Within PBEsol ΔSCF on r²SCAN+rVV10 geometries, a C atom (in C7H12HfN; bonded to 3 H and N; C-N 1.45 Å) of the adsorbed product of the step O-Hf(C5H5)(NMe2)2* + H2 → O-HfH(C5H5)(NMe2)* + HNMe2 (earlier: HfCp(NMe2)3 binds at O-H and loses NMe2 as HNMe2) on α-cristobalite SiO2(101) surface with 4.9 single silanol groups per nm² (0.61 nm⁻² coverage) (remark: its lab check passed, but had no case like this; the product may have lower forms) is found to have an E_B(C 1s) (adsorbate-free surface E_vac = 0, calibrated to one experimental line) of 290.96 eV.